Simulation summary

crystal  symmetry  case  theory  remark  result  experiment
ZnGa2S2TeSe  P1  -  r2SCAN  -  onset of the high-absorption region (α ≥ 10/μm) 2.801 eV; power reflection coefficient at 589 nm 25.16 %; n at 589 nm 3.013; 589 nm extinction coefficient 0.035; n at 193 nm 2.197; 193 nm extinction coefficient 2.160  -
Mg3Nb2O8  C2/m  -3% uniaxial strain along [100]  DD-RSH-CAM  -  onset of the high-absorption region (α ≥ 10/μm) 8.023 eV; power reflection coefficient at 589 nm 8.341 %; n at 589 nm 1.812; 589 nm extinction coefficient 0.000; n at 193 nm 2.067; 193 nm extinction coefficient 0.000  -
F7 Ga1 Rb1 Sc1  Imma  -  GW (G₀W₀@r2SCAN)  -  onset of the high-absorption region (α ≥ 10/μm) 10.01 eV; power reflection coefficient at 589 nm 3.232 %; n at 589 nm 1.438; 589 nm extinction coefficient 0.000; n at 193 nm 1.504; 193 nm extinction coefficient 0.000  -
Ni2In-type strontium difluoride  P6<sub>3</sub>/mmc  pressure: 12 GPa  B3LYP  -  onset of the high-absorption region (α ≥ 10/μm) 10.52 eV; power reflection coefficient at 589 nm 4.519 %; n at 589 nm 1.540; 589 nm extinction coefficient 0.000; n at 193 nm 1.609; 193 nm extinction coefficient 0.000  SrF2 (C1, Fm-3m) at ambient pressure: refractive index = 1.442 (at 589 nm)
As3 W1 Y1  P2<sub>1</sub>/m  biaxial ε<sub>∥</sub> = -1.5%, (001) plane  MVS  -  onset of the high-absorption region (α ≥ 10/μm) 0.684 eV; power reflection coefficient at 589 nm 38.45 %; n at 589 nm 2.692; 589 nm extinction coefficient 1.966; n at 193 nm 1.639; 193 nm extinction coefficient 1.593  -
Bi2 F1 In1 O4  C2/m  biaxial ε<sub>∥</sub> = -1.6%, (001) plane  r2SCAN  -  onset of the high-absorption region (α ≥ 10/μm) 3.855 eV; power reflection coefficient at 589 nm 17.68 %; n at 589 nm 2.451; 589 nm extinction coefficient 0.000; n at 193 nm 2.445; 193 nm extinction coefficient 1.369  -
Al1 Lu1 N4 O2 Ta2  Fmm2  -  HSE06  -  onset of the high-absorption region (α ≥ 10/μm) 2.539 eV; power reflection coefficient at 589 nm 26.70 %; n at 589 nm 3.121; 589 nm extinction coefficient 0.218; n at 193 nm 2.268; 193 nm extinction coefficient 1.796  -
LiBi2NbO6  R3  R3 order with 40% unlike pairs  HSE12s  doubtful: a label or description may not fit the structure that was computed  onset of the high-absorption region (α ≥ 10/μm) 3.991 eV; power reflection coefficient at 589 nm 18.34 %; n at 589 nm 2.498; 589 nm extinction coefficient 0.000; n at 193 nm 2.595; 193 nm extinction coefficient 1.697  -
caesium lead triiodide (CsPbI<sub>3</sub>)  Cmcm  -  PBEsol  -  onset of the high-absorption region (α ≥ 10/μm) 2.518 eV; power reflection coefficient at 589 nm 22.87 %; n at 589 nm 2.833; 589 nm extinction coefficient 0.003; n at 193 nm 1.824; 193 nm extinction coefficient 1.232  CsPbI3 (phase not stated): refractive index = 2.46 (at 435 nm)
Hf4 O4 S3 Te1  I4mm  -  rev-vdW-DF2  -  onset of the high-absorption region (α ≥ 10/μm) 2.434 eV; power reflection coefficient at 589 nm 30.42 %; n at 589 nm 3.449; 589 nm extinction coefficient 0.183; n at 193 nm 1.990; 193 nm extinction coefficient 1.808  -
ordered ZnSe<sub>0.125</sub>Te<sub>0.875</sub>  Pmm2  under +3.6% shear between [100] and [001]  r2SCAN  -  onset of the high-absorption region (α ≥ 10/μm) 2.811 eV; power reflection coefficient at 589 nm 26.77 %; n at 589 nm 3.139; n at 193 nm 1.762  -
manganese monoselenide (MnSe)  P-3m1  biaxial ε<sub>∥</sub> = -1%, (0001) plane  HSE06  -  onset of the high-absorption region (α ≥ 10/μm) 3.176 eV; power reflection coefficient at 589 nm 19.97 %; n at 589 nm 2.616; 589 nm extinction coefficient 0.000; n at 193 nm 2.266; 193 nm extinction coefficient 1.345  unstrained MnSe (Fm-3m): refractive index = 3.12 (at 589 nm)
Be2 Na1 P3 Zn2  R-3m  R-3m ordering, 100% unlike pairs  HSE06  -  onset of the high-absorption region (α ≥ 10/μm) 2.579 eV; power reflection coefficient at 589 nm 28.84 %; n at 589 nm 3.319; 589 nm extinction coefficient 0.018; n at 193 nm 1.936; 193 nm extinction coefficient 3.069  -
LuZrNO2  Imma  -  HSE06  -  onset of the high-absorption region (α ≥ 10/μm) 3.458 eV; power reflection coefficient at 589 nm 19.41 %; n at 589 nm 2.572; 589 nm extinction coefficient 0.085; n at 193 nm 2.243; 193 nm extinction coefficient 0.989  -
Ac1 Ba2 Br2 La1 O4  Amm2  cell parameters taken from Ba<sub>2</sub>LaAcO<sub>4</sub>I<sub>2</sub>  B3LYP  -  onset of the high-absorption region (α ≥ 10/μm) 5.954 eV; power reflection coefficient at 589 nm 9.090 %; n at 589 nm 1.863; 589 nm extinction coefficient 0.000; n at 193 nm 2.530; 193 nm extinction coefficient 0.303  -
antiperovskite Sr<sub>3</sub>GeO  Pnma  pressure: 6 GPa  SG4  doubtful  onset of the high-absorption region (α ≥ 10/μm) 0.589 eV; 589 nm extinction coefficient 2.004  -